According to r2SCAN, Hf_Mo (8-fold site) in Mo6Cr7 (space group R-3m, No. 166) (1 of 24 replaced) has a density of states within about 0.4 eV of the Fermi energy of 1.027 states/eV per atom.
According to PBEsol, SrYPd2 (space group Pm, No. 6) (remark: doubtful: it relaxed to a cell whose proportions differ from the given one's by over 8%) has a density of states within about 0.4 eV of the Fermi energy of 0.540 states/eV per atom and a formation energy referenced to the Cmcm phases of YPd and SrPd of 61.66 meV per atom.
According to r2SCAN, Fe_Ge in Hf4Co7Ge6 (space group Im-3m, No. 229) (1 of 12 replaced) (remark: doubtful) has a density of states within about 0.4 eV of the Fermi energy of 0.332 states/eV per atom, a degree of spin polarisation around E_F of 6.08 %, a net spin magnetic moment per cell of 4.007 μB and a maximum spin magnetic moment on a single atom of 2.933 μB.
According to LDA, Zr3HfTi2GeSi2 (space group Amm2, No. 38) has a density of states within about 0.4 eV of the Fermi energy of 0.763 states/eV per atom.
At the r2SCAN+rVV10+SOC level, La_Mo in delta1-MoN (25% La doping) shows a density of states within about 0.4 eV of the Fermi energy of 0.343 states/eV per atom.
At the HSE06 level, Ta2Ru (space group Fmmm) (remark: doubtful: the average over energy may be far from the value at the Fermi level itself, and can even change the other way) shows a density of states within about 0.4 eV of the Fermi energy of 0.568 states/eV per atom.
At the r2SCAN+SOC level, Nb_Hf in Hf2AlGe4 (space group P-4m2, No. 115) (1 of 8 replaced) shows a density of states within about 0.4 eV of the Fermi energy of 0.245 states/eV per atom.
At the r2SCAN+rVV10+SOC level, a neutral As vacancy (site 1 of 2) in Ga4N3As (space group Pm) (32-atom cell) shows a density of states within about 0.4 eV of the Fermi energy of 0.065 states/eV per atom.
At the LDA level, Sb_Ge in A15 V3Ge (1 of 8 replaced) shows a density of states within about 0.4 eV of the Fermi energy of 1.265 states/eV per atom.
According to optPBE-vdW, Cu5SbAs2Se8 (space group P1, No. 1) (well-separated dopants) has a density of states within about 0.4 eV of the Fermi energy of 0.453 states/eV per atom.
At the HISS level, Mg2HfGa5 (space group P-1, No. 2) (remark: doubtful) shows a density of states within about 0.4 eV of the Fermi energy of 0.292 states/eV per atom.
At the LDA level, Se_S in Zr3N2S (space group P6_3/mmc, No. 194) (1 of 6 replaced) shows a density of states within about 0.4 eV of the Fermi energy of 0.305 states/eV per atom.